Computed values

hydroxylated monoclinic HfO2(-111), with 2.3 terminal OH and 2.3 bridging OH per nm², reaction O-Zr(NMe2)3* + H2O → O-Zr(NMe2)2(OH)* + HNMe2 (co-reactant's ligand exchange; following O-H* + Zr(NMe2)4 → O-Zr(NMe2)3* + HNMe2; the grafted Zr is bonded to two O of the surface), 1.31 nm² cell | transition-state theory on rev-vdW-DF2//r2SCAN+rVV10 (remark: r2SCAN+rVV10 missed its lab check on barriers; the barrier may be largely the molecule's release from another site) | common logarithm of the barrier-crossing frequency per free site, in s⁻¹, from the gas at 1 Torr and 300 °C 0.4 | common logarithm of the barrier-crossing frequency per free site, in s⁻¹, from the gas at 1 Torr and 400 °C 0.6 | log10 of the rate constant in s⁻¹ from the adsorbed state at 100 °C -3.9 | log10 of the rate constant in s⁻¹ from the adsorbed state at 200 °C -0.4 | log10 of the rate constant in s⁻¹ from the adsorbed state at 300 °C 1.9 | log10 of the rate constant in s⁻¹ from the adsorbed state at 400 °C 3.6
HfSiO4 (I41/amd), interstitial Ar | r2SCAN with HSE06 band edges (remark: the carriers may be the host's own; a lower state may be missing; the guest may have taken a host atom's site; such peaks were too low in GaN) | luminescence band maximum for radiative capture of an electron by the defect with charge +2 1.40 eV
alpha-Al2O3 (R-3c), Ta on Al's site, charge -1, spin 3/2, about C3 symmetry, nucleus: Al with 6 O at 1.87 to 1.99 Å, 2.69 Å from the atom with the most spin | PBEsol on HSE06 geometries | ²⁷Al quadrupolar coupling constant 1.51 MHz | net spin within the atom's Voronoi cell 0.024 electrons
hydroxyl-terminated hexagonal La₂O₃(0001) with a surface OH density of 10.0 nm⁻², reacted SiCl4 (split into Cl3Si (on O) and Cl (on La)), adsorbed at a surface density of 0.83 × 10¹⁴ per cm² | r2SCAN on r2SCAN+rVV10 geometries (remark: one of several forms of this termination; the surface is metastable, as it has a lower form; other products may be lower) | change in the vacuum energy level from the adsorbate-free to the adsorbate-covered surface 1.56 eV
low quartz (SiO₂), substitutional phosphorus on the silicon site next to substitutional phosphorus on the silicon site (P_Si–P_Si), total magnetic moment 0 μB for q = +2 and 1 μB for q = +1 | r2SCAN + one-dimensional multiphonon theory with HSE06 coupling (remark: one charge is never the lowest (negative U); the pair isn't bound at some charges; one vibration describes it poorly; the carrier changes its orbital on the way; from an extrapolated curve; near or past the s-wave limit, so it only shows fast capture; such values missed their lab check badly, and real capture can be far faster) | direct NMP electron capture cross section, 300 K, charge state +2 4.5e-13 cm²
a-InZnO (In:Zn = 5:1), In atom (bonded to 5 O at 2.05 to 2.20 Å), pristine, quenched model 5 | r2SCAN with semicore states (remark: such values missed their lab check, which had only other elements; a learned potential made the glass) | ¹¹⁵In nuclear quadrupole coupling constant (C_Q) 370 MHz
single Pt atom adsorbed on V(110) | RPBE (remark: the same calculation in r2SCAN+rVV10 missed its lab check on barriers; the slab's magnetism may be an artefact) | minimum activation energy for surface diffusion by hopping 0.433 eV
amorphous In-Ga-Zn oxide (In:Ga:Zn = 1:4:1), In atom (bonded to 5 O; 2.44 Å from the defect) at an O vacancy holding one H (charge +1; as H on metal; the missing O was bonded to 1 In and 2 Ga; nearest metals Ga at 1.8 Å, Ga at 1.9 Å, In at 2.4 Å, Ga at 3.2 Å and Ga at 3.5 Å) | r2SCAN (remark: not checked against measurements; a learned potential made the glass; without the cell's charged background, about 0.2 eV higher per unit of positive charge; with the core hole its sign may differ) | In 1s BE shift (initial state only) vs. mean In BE of the defect-free film 0.42 eV | change in the atom's initial-state In 1s binding energy on introducing the defect 0.38 eV